In₂F₃ (C2/m, no. 12) by r²SCAN -> electronic dielectric constant 4.26, ε_ion 17.8, refractive index 2.06, birefringence 0.199, below-bandgap Fresnel reflectance 0.121, electronic polarizability 11.2 Å³ per formula unit
(C₄H₁₀N₂)(C₆H₆O₂) (P1̄, no. 2) by r2SCAN and r2SCAN+rVV10 -> electronic dielectric constant 2.76, ε_ion 0.79, refractive index 1.66, birefringence 0.227, below-bandgap Fresnel reflectance 0.062, electronic polarizability 20.8 Å³ per formula unit
CsIO₃ (cesium iodate) (Pmn2₁, no. 31) by HSE -> electronic dielectric constant 3.07, refractive index 1.75, birefringence 0.074, below-bandgap Fresnel reflectance 0.075, electronic polarizability 10.0 Å³ per formula unit
NiCo₄VS₈ (R3m, no. 160) by r2SCAN+U and HSE06 -> electronic dielectric constant 12.6, ε_ion 1.79, refractive index 3.55, birefringence 0.132, below-bandgap Fresnel reflectance 0.314, electronic polarizability 42.2 Å³ per formula unit
HgCdTe2 (Cm) by r2SCAN and r2SCAN+rVV10 -> electronic dielectric constant 10.1, ε_ion 4.92, refractive index 3.18, birefringence 0.052, below-bandgap Fresnel reflectance 0.272, electronic polarizability 24.9 Å³ per formula unit
SrLa₂WO₇ (P2₁/c, no. 14) by HSE -> electronic dielectric constant 4.19, refractive index 2.05, birefringence 0.033, below-bandgap Fresnel reflectance 0.118, electronic polarizability 19.3 Å³ per formula unit
monoclinic terbium oxyhydroxide by r²SCAN -> electronic dielectric constant 3.53, refractive index 1.88, birefringence 0.071, below-bandgap Fresnel reflectance 0.093, electronic polarizability 4.90 Å³ per formula unit, highest polar LO phonon frequency 3812 1/cm
perovskite HoVO₃ by HSE -> electronic dielectric constant 4.67, refractive index 2.16, birefringence 0.065, below-bandgap Fresnel reflectance 0.135, electronic polarizability 7.28 Å³ per formula unit
perovskite scandium chromite by HSE -> electronic dielectric constant 4.85, refractive index 2.20, birefringence 0.063, below-bandgap Fresnel reflectance 0.141, electronic polarizability 6.69 Å³ per formula unit
BaAg(SeO₃)₂ (C2/c, no. 15) by HSE -> electronic dielectric constant 3.59, refractive index 1.89, birefringence 0.462, below-bandgap Fresnel reflectance 0.095, electronic polarizability 19.6 Å³ per formula unit
La₃AuSnS₇ (P6₃, no. 173) by HSE -> electronic dielectric constant 6.66, refractive index 2.58, birefringence 0.040, below-bandgap Fresnel reflectance 0.195, electronic polarizability 45.0 Å³ per formula unit
C₄H₄CuN₄O₆ (Pmna, no. 53) by r2SCAN+rVV10 and HSE06 -> electronic dielectric constant 2.76, ε_ion 1.47, refractive index 1.66, birefringence 0.078, below-bandgap Fresnel reflectance 0.062, electronic polarizability 17.2 Å³ per formula unit
Sr₅CaAl₂O₈F₂ (Fmm2, no. 42) by r²SCAN -> electronic dielectric constant 3.20, ε_ion 13.3, refractive index 1.79, birefringence 0.007, below-bandgap Fresnel reflectance 0.080, electronic polarizability 25.0 Å³ per formula unit
Ba₃Sc₂S₆ (I4/mmm, no. 139) by r2SCAN and r2SCAN+rVV10 -> electronic dielectric constant 5.28, ε_ion 10.5, refractive index 2.30, birefringence 0.155, below-bandgap Fresnel reflectance 0.155, electronic polarizability 42.3 Å³ per formula unit
Ti₂GeO₆ (Ibam, no. 72) by r²SCAN (remark: has imaginary modes) -> electronic dielectric constant 3.13, refractive index 1.77, birefringence 0.032, below-bandgap Fresnel reflectance 0.077, electronic polarizability 15.4 Å³ per formula unit, highest polar LO phonon frequency 1033 1/cm
KFeMo2O8 (P-3m1) by HSE -> electronic dielectric constant 3.35, refractive index 1.83, birefringence 0.107, below-bandgap Fresnel reflectance 0.086, electronic polarizability 20.8 Å³ per formula unit